First-principles data

MgO (space group P3m1) (on the lattice of ZnO) was studied in HSE, where its calculated bandgap energy equals 5.25 eV. In experiments on unstrained MgO (rocksalt, Fm-3m), the band gap is 7.67 eV (direct). Within GGA-PBEsol, α-Ti3C2Si is found to have a 300 K lattice-scattering resistivity in the basal plane of 14.13 micro-ohm cm, a phonon contribution to the c-axis resistivity at 300 K of 19.33 micro-ohm cm, an electron-phonon coupling parameter of 0.282 and a mean free path le of conduction electrons at 300 K of 10.97 nm. In experiments on it, the resistivity is 23 μΩ cm (300 K) and the resistivity is 22 μΩ cm. Within PET-MAD-S 1.6 (machine-learned potential), IrPb (space group No. 63) is found to have a frequency of the highest optical mode at Γ in the computed cell of 170.0 cm-1. Within GGA-PBEsol, Sr2CrNbO6 (space group No. 12) (+2% [010] uniaxial strain) (remark: not the ground state) is found to have a volume per atom of 12.1 Å³ per atom. Within r2SCAN+SOC, NbW2Mo3 (space group No. 38) is found to have an electronic DOS in a window of about ±0.2 eV centered on the Fermi energy of 0.444 states/eV per atom. Within MACE-MPA-0 (machine-learned potential), SrLuSb (space group I4/mmm) is found to have an elastic tensor component C44 of 20.93 GPa, a Hill-averaged Poisson ratio of 0.261, a longitudinal wave speed cL in a polycrystal of 3.178 km/s, a S-wave velocity of the polycrystalline material of 1.808 km/s and a ΘD (elastic) of 187.8 K. Rh2GaGe (space group No. 225) was studied in r²SCAN, where its electronic DOS in a window of about ±0.2 eV centered on the Fermi energy equals 0.885 states/eV per atom and its average vF equals 2.782 10⁵ m/s. Within MS2, CsRbCaCl4 (space group No. 107) ((001) in-plane biaxial strain of -2.4%) is found to have a volume per atom of 33.4 Å³ per atom.